Simulation summary

Crystal	Space group	Functional	Result
monoclinic C$_{23}$H$_{13}$NO$_{2}$	P2$_{1}$/m	r2SCAN+rVV10	EFG V$_{zz}$ (N) -9.40 ×10²¹ V/m²; EFG asymmetry (N) 0.21; size of the N NMR quadrupolar coupling C$_{Q}$ 4.65 MHz; highest ν$_{NQR}$(N) 3.73 MHz
UHCl2	P63/mmc	r2SCAN+rVV10	EFG V$_{zz}$ (H) -0.49 ×10²¹ V/m²; EFG asymmetry (H) 0.02; size of the H NMR quadrupolar coupling C$_{Q}$ 0.034 MHz; highest ν$_{NQR}$(H) 0.026 MHz; EFG V$_{zz}$ (Cl) -0.61 ×10²¹ V/m²; EFG asymmetry (Cl) 0.46
orthorhombic KNpTaO$_{6}$	Imma	r2SCAN+U	EFG V$_{zz}$ (K) -0.84 ×10²¹ V/m²; EFG asymmetry (K) 0.73; size of the K NMR quadrupolar coupling C$_{Q}$ 1.23 MHz; highest ν$_{NQR}$(K) 0.668 MHz; EFG V$_{zz}$ (Ta) -19.8 ×10²¹ V/m²; EFG asymmetry (Ta) 0.04
3R-NbS$_{2}$	-	r2SCAN+rVV10	EFG V$_{zz}$ (Nb) -7.92 ×10²¹ V/m²; EFG asymmetry (Nb) 0.10; size of the Nb NMR quadrupolar coupling C$_{Q}$ 61.3 MHz; highest ν$_{NQR}$(Nb) 10.2 MHz
tetragonal VCrGa	I4mm	DFT-r2SCAN	EFG V$_{zz}$ (V) -2.26 ×10²¹ V/m²; EFG asymmetry (V) 0.00; size of the V NMR quadrupolar coupling C$_{Q}$ 2.84 MHz; highest ν$_{NQR}$(V) 0.608 MHz; EFG V$_{zz}$ (Cr) -4.05 ×10²¹ V/m²; EFG asymmetry (Cr) 0.00
orthorhombic TaRhB	Cmcm	DFT-r2SCAN	EFG V$_{zz}$ (B) 0.21 ×10²¹ V/m²; EFG asymmetry (B) 0.75; size of the B NMR quadrupolar coupling C$_{Q}$ 0.207 MHz; highest ν$_{NQR}$(B) 0.113 MHz
tetragonal CoNiPd$_{2}$	P4/mmm	DFT-r2SCAN	EFG V$_{zz}$ (Co) 2.27 ×10²¹ V/m²; EFG asymmetry (Co) 0.00; size of the Co NMR quadrupolar coupling C$_{Q}$ 23.1 MHz; highest ν$_{NQR}$(Co) 4.94 MHz; EFG V$_{zz}$ (Ni) 2.92 ×10²¹ V/m²; EFG asymmetry (Ni) 0.00
RbSrInO3	Cmcm	DFT-r2SCAN	EFG V$_{zz}$ (Rb) 8.66 ×10²¹ V/m²; EFG asymmetry (Rb) 0.19; size of the Rb NMR quadrupolar coupling C$_{Q}$ 28.0 MHz; highest ν$_{NQR}$(Rb) 14.1 MHz; EFG V$_{zz}$ (Sr) 2.75 ×10²¹ V/m²; EFG asymmetry (Sr) 0.33